First-principles data

[GGA-PBEsol] BaAg2SbSi (I4mm): density of states N(E) averaged over approximately EF ± 0.2 eV = 0.272 states/eV per atom
[optB88-vdW] Ga2STe2 (Imm2, orthorhombic), +1.5% (100) biaxial strain, out-of-plane dimension fixed: direction-averaged hole mass mh (harmonic mean) = 0.449 m₀
[HSE] magnesium chromium nickel oxide (Mg5CrNi2O8) (P4/mmm, tetragonal): calculated band gap Eg = 0.00 eV
[MS2] Nb-Ru compound Nb3Ru (Pm-3n, cubic): calculated band gap Eg = 0.00 eV
[HSE] Ga3Al3Sb2PAs3 (Cm), -3% uniaxial strain along [100]: d_max from P to its first coordination shell = 2.434 Å, average strain perpendicular to the loading direction = 0.736 %
[HSE06+D3(BJ)] InBiSb2S3Te3 (Cm, monoclinic), Cm-type order, 67% pairs of dissimilar atoms: energy at which optical absorption first reaches 10 per micrometre = 1.169 eV, optical reflectivity at a wavelength of 589 nm = 52.15 %, refractive index at 589 nm = 5.173, optical extinction coefficient at a wavelength of 589 nm = 2.268, refractive index at 193 nm = 1.221, optical extinction coefficient at a wavelength of 193 nm = 1.693
[PET-MAD-S 1.6 (machine-learned potential)] U-Nb compound U2Nb (P6/mmm, hexagonal): ΔHf = -0.04 eV atom⁻¹
[r²SCAN] CoB2PbO6 (R-3): theoretical density = 6.264 g/cm³, average nearest-neighbor distance ⟨dNN⟩ = 1.532 Å, unit-cell parameter a = 4.810 Å, lattice constant c = 15.23 Å, mean distance d_avg of the 6 nearest atoms from the Pb site = 2.210 Å
[MACE-MPA-0+D3(BJ) (machine-learned potential)] titanium sulfide (TiS2) (P42/nmc, tetragonal): stiffness matrix element C44 = 7.24 GPa, Poisson's ratio (Voigt–Reuss–Hill average) = 0.330
[r2SCAN+D3(BJ)] GeAsSe (Pnna, orthorhombic), ε_[100] = +4.5%, uniaxial: E_strained − E_unstrained = 8.017 meV per atom, axial stress under uniaxial loading (tensile positive) = 2.343 GPa
[vdW-DF2] Zr-Cd-Al compound ZrCdAl2 (P4/mmm, tetragonal): ΔHf = -0.28 eV atom⁻¹
[GGA-PBEsol] Ni-Cu-Co compound Ni3Cu2Co2 (C2/m, monoclinic): mean distance d_avg of the 12 nearest atoms from the Ni site = 2.465 Å
[SevenNet-0 (machine-learned potential)] Fe-Co-Ni compound Fe2CoNi (P4/mmm, tetragonal), constrained to the Fe2NiPt lattice: stiffness matrix element C44 = 42.30 GPa, Poisson's ratio (Voigt–Reuss–Hill average) = 0.409
[r²SCAN] PbSiP2 (I-42d, tetragonal), constrained to the CdSiP2 lattice: average nearest-neighbor distance ⟨dNN⟩ = 2.294 Å, mean distance d_avg of the 4 nearest atoms from the Pb site = 2.706 Å
[GGA-PBEsol] RhNiCu3Al5 (P4mm), +2% biaxial strain in the (100) plane: density of states N(E) averaged over approximately EF ± 0.2 eV = 0.307 states/eV per atom, E_strained − E_unstrained = 3.951 meV per atom, mean in-plane normal stress in the tension-positive convention = 2.227 GPa
[MACE-MPA-0 (machine-learned potential)] calcium titanium bismuth oxide (Ca2TiBiO6) (R3, rhombohedral): B0 = 96 GPa
[TM] HfTiVTa2C5 (Pm, monoclinic), +0.8% equibiaxial strain in (001): density of states N(E) averaged over approximately EF ± 0.4 eV = 0.326 states/eV per atom
[GGA-PBEsol] zinc germanide (Zn8Ge) (I4/mmm, tetragonal): calculated band gap Eg = 0.00 eV
[HSE] TeSe2 (P41212, tetragonal): calculated band gap Eg = 1.19 eV
[HSE] Ti-Co-Ga compound Ti6CoGa2 (P-62m, hexagonal): volume = 15.7 A^3/atom
[MS-PBEl] Pd2GeO6 (C2/m): electron band mass = 0.99 m₀
[r2SCAN+SOC] Cu2GeSTe2 (Imm2), +2.25% shear strain between [100] and [010]: calculated band gap Eg = 0.00 eV
[rev-vdW-DF2] Hf4FeIr3 (I4/mmm): net magnetic moment μ = 0.14 μ_B/atom
[N12] CaScPb6 (P4/mmm): volume = 28.1 A^3/atom
[SCAN] titanium tantalum selenide (TiTa2Se4) (C2/m, monoclinic): density of states N(E) averaged over approximately EF ± 0.2 eV = 0.491 states/eV per atom, spin polarization near EF = 38.15 %, largest single-site spin moment (m_max) = 1.157 μ_B
[G0W0+BSE] MoH3F3 (R3m), at 8 GPa: binding energy E_bind of the lowest momentum-direct exciton = 2.184 eV, excitation energy of the lowest-lying bright excitonic state = 3.322 eV, refractive index at λ = 589 nm from the Bethe–Salpeter equation = 2.093
[MGGAC] tantalum palladium telluride (TaPdTe4) (Cm, monoclinic), +0.5% equibiaxial strain in (100): density of states N(E) averaged over approximately EF ± 0.2 eV = 0.539 states/eV per atom
[r²SCAN] Rb2SnBr2I2 (I4/mmm, tetragonal), constrained to the Rb2GeBr2I2 lattice: stiffness matrix element C13 = 9.55 GPa, stiffness matrix element C33 = 37.76 GPa, stiffness matrix element C44 = 1.86 GPa, Poisson's ratio (Voigt–Reuss–Hill average) = 0.364
[HISS] Mg-Co-Zn compound Mg2CoZn3 (R-3m, rhombohedral), sheared by +3.6% between the [11-20] and [1-100] axes: calculated band gap Eg = 0.00 eV
[r²SCAN] Ti-Mo-Al compound Ti3Mo2Al (P4/mmm, tetragonal): volume = 16.0 A^3/atom
[HSE06+D3(BJ)] C12H10P2Te2 (P1), at 6 GPa: calculated band gap Eg = 0.84 eV
[SevenNet-0 (machine-learned potential)] Mn2TaS4 (C2/m): Voigt–Reuss–Hill shear modulus = 36.13 GPa, modulus of elasticity (Hill average) = 95.37 GPa, Poisson's ratio (Voigt–Reuss–Hill average) = 0.320, polycrystalline P-wave velocity = 4.643 km/s, isotropic aggregate VS = 2.389 km/s, Debye characteristic temperature from elastic data = 318.1 K